DFT results

compound, case, method, remark, Fermi contact term for ¹¹⁵In [MHz], principal ¹¹⁵In hyperfine coupling constant of least magnitude [MHz], principal ¹¹⁵In hyperfine coupling constant of intermediate magnitude [MHz], largest-magnitude principal value of the ¹¹⁵In hyperfine tensor [MHz]
low-density a-InGaZnO₄ model with ρ = 4.75 g·cm⁻³, "In atom (neighbours O at 2.06, 2.12 and 2.12 Å; nearest metal Zn at 3.10 Å; 1.82 Å from the defect) with the most spin in its sphere at an O vacancy (charge +1; the missing O was bonded to 1 In, 1 Ga and 1 Zn; nearest metals In at 1.8 Å, Zn at 2.0 Å, Ga at 2.8 Å, In at 3.6 Å and Zn at 4.0 Å)", HSE06 on r2SCAN geometries, not checked against measurements; a learned potential made the glass; this method's Ga and In couplings were 30 to 70% too small in two measured radicals; the isotropic part lacks core polarization; this form is never the stable one in HSE06, 4277, 4160, 4166, 4505